r2SCAN+rVV10 predicts that the reaction O-H* + RuCp2 → O-Ru(C5H5)* + CpH (RuCp2 = bis(cyclopentadienyl)ruthenium) on amorphous Al2O3 with 7.2 OH per nm² (1.11 nm² cell) (remark: one patch of a glass that a learned potential made; the slab has a lower form) has a dTS(H–C) of the bond formed in the reaction of 1.12 Å, a dTS(Ru–O) of the bond formed in the reaction of 3.00 Å, a dTS(O–H) of the bond cleaved in the reaction of 1.99 Å, a smallest of the 5 scissile ruthenium–carbon bond distances at the transition state of 2.19 Å, a longest of the 5 scissile Ru–C bond lengths in the TS geometry of 2.42 Å and a TS imaginary frequency (lower bound) of 107 1/cm. r2SCAN+rVV10 predicts that the reaction O-H* + HfCp2Me2 → O-Hf(C5H5)Me2* + CpH (HfCp2Me2 = bis(cyclopentadienyl)dimethylhafnium) on β-Si3N4(0001) with 6.0 × 10¹⁴ cm⁻² OH and 6.0 × 10¹⁴ cm⁻² NH (supercell area of 1.50 nm²) (remark: the slab has a lower form) has a dTS(H–C) of the bond formed in the reaction of 1.26 Å, a dTS(Hf–O) of the bond formed in the reaction of 2.61 Å, a dTS(O–H) of the bond cleaved in the reaction of 1.47 Å and a TS imaginary frequency (lower bound) of 527 1/cm.